Computed values

* GeSn2S3Se3 [R3]: rVV10 electron effective mass m* 0.31 m_e
* ordered Ge0.8Sn0.2Se0.6Te0.4 [R3m, no. 160]: TM electron effective mass m* 0.29 m_e
* Rb5NaSOTe [P4mm, no. 99]: TM electron effective mass m* 0.42 m_e
* PbSc2GeO6 [R3, no. 146]: optB88-vdW electron effective mass m* 0.78 m_e
* Hg2SiTe4 [I-42m, no. 121]: HLE16 electron effective mass m* 0.17 m_e
* SrLa2Te2F4 [I4/mmm]: HISS electron effective mass m* 0.37 m_e
* Ag2CdSiSTe3 [Cm, no. 8]: r²SCAN+SOC electron effective mass m* 0.12 m_e
* Ba2HgS2Br2 [C2/m, no. 12]: mBEEF electron effective mass m* 0.67 m_e
* Na3ReO4 [I-42m, no. 121]: GGA-PBEsol electron effective mass m* 2.68 m_e
* RbCl3 [R-3m, no. 166]: r²SCAN electron effective mass m* 1.75 m_e
* BaCuBSe3 [C2/m, no. 12]: GGA-PBEsol electron effective mass m* 0.34 m_e
* LuGaB2O6 [R-3, no. 148]: TM electron effective mass m* 0.54 m_e
* Mg4GeTe3S2 [Cm]: r²SCAN electron effective mass m* 0.37 m_e
* RbKCdO2 [I4mm, no. 107]: r²SCAN electron effective mass m* 0.71 m_e
* K2Li2ZrTe4 [C222, no. 21]: r²SCAN electron effective mass m* 1.06 m_e
* MgGe3O4 [I4mm, no. 107]: r²SCAN+rVV10 electron effective mass m* 0.50 m_e
* MgZnBe2Se4 [I-4]: r²SCAN electron effective mass m* 0.40 m_e
* Ag2In2GeO6 [C2/m, no. 12]: GGA-PBEsol electron effective mass m* 0.40 m_e
* ordered K0.5Na1.5CuAs [Pm, no. 6]: r²SCAN electron effective mass m* 0.25 m_e
* ordered AsSbSe0.5S0.5Te2 [P2/m, no. 10]: MGGAC electron effective mass m* 0.15 m_e
* CdGaAlSTe2Se [P1]: TM electron effective mass m* 0.24 m_e
* RbScCdBr6 [P312, no. 149]: r²SCAN (remark: doubtful) electron effective mass m* 1.44 m_e
* ordered AgIn0.5Ga0.5Br2I2 [P1, no. 1]: r²SCAN electron effective mass m* 0.53 m_e
* BaCaAsBr [R-3m, no. 166]: GGA-PBEsol electron effective mass m* 0.65 m_e